Calculated properties

| Formula | Symmetry | Case | Theory | Remark | Result |
|---|---|---|---|---|---|
| WCoGe2Si2 | P4/mmm | Ga substituting for Si, 12.5% Ga | HSE | - | near-Fermi-level density of states (DOS, window half-width ≈ 0.4 eV) 0.174 states/eV per atom |
| MgInAl | I4mm | neutral Al vacancy, 27-atom cell | GGA-PBEsol | - | near-Fermi-level density of states (DOS, window half-width ≈ 0.4 eV) 0.421 states/eV per atom |
| (10-11) YAlSi2 surface | P-3m1 | 10.1 Å thick film | HSE | - | near-Fermi-level density of states (DOS, window half-width ≈ 0.2 eV) 0.375 states/eV per atom |
| RhNi2Pt2 | C2/m | - | GGA-PBEsol | - | spin polarization ratio near the Fermi energy -15.20 %; maximum atom-resolved spin moment 0.564 μB; mixing energy relative to RhNi4 and RhPt4 in the I4/m structure -35.35 meV per atom |
| CmPd3 | Pm-3m | neutral Pd vacancy, 32-atom cell | r²SCAN | doubtful | near-Fermi-level density of states (DOS, window half-width ≈ 0.4 eV) 0.397 states/eV per atom |
| In2PAs | P4/mmm | - | GGA-PBEsol | - | calculated bandgap 0.00 eV |
| MgCd3Te4 | I-42m | V_Mg⁰, supercell size: 40 atoms, reference: pure elements | GGA-PBEsol | doubtful | formation enthalpy 3.38 eV |
| (11-20) NiBiTe surface | P3m1 | 4.0 Å thick film | GGA-PBEsol | - | surface energy σ 0.57 J/m² |
| (001) Ti3Zn2N surface | P4_132 | 10.1 Å thick film | vdW-DF3-opt2 | doubtful: it includes the strain energy of another functional's geometry | surface energy σ 2.39 J/m² |
| CrSeBr | - | two-dimensional crystal | HSE | - | calculated largest energy gap near the Fermi level 1.177 eV; calculated gap between the highest occupied and lowest unoccupied levels 1.177 eV; maximum atom-resolved spin moment 3.109 μB |
| Ni2GaSi | P4/mmm | - | MACE-MPA-0 (machine-learned potential) | - | formation enthalpy -0.37 eV/atom |
| (110) BeCd2O3 surface | Cmc2_1 | 15.0 Å thick film | GGA-PBEsol | - | surface energy σ 1.80 J/m² |